| crystal | space group | method | remark | result | observed |
|---|---|---|---|---|---|
| Er2TiS5 | Pbam | r2SCAN+rVV10 | - | density 5.86 g/cm³; energy above competing phases 57 meV/atom; states at Fermi level 0.02 per eV per atom | - |
| Co₃NiCu₆ | No. 166 | DFT (r2SCAN) | the magnetic order is undecided | largest atomic moment 1.98 μB; magnetisation 0.65 T; size of the spin polarisation at Fermi level 47 %; lead of parallel spins over the best other order 0.0 meV per magnetic atom | - |
| InIrO | No. 147 | DFT (r2SCAN) | - | volume 14.3 Å³/atom | - |
| Y₂MgS₄ | No. 119 | r2SCAN+rVV10 | - | calculated band gap 1.27 eV | Y2MgS4 (phase not stated): band gap 2.38 eV (monoclinic) |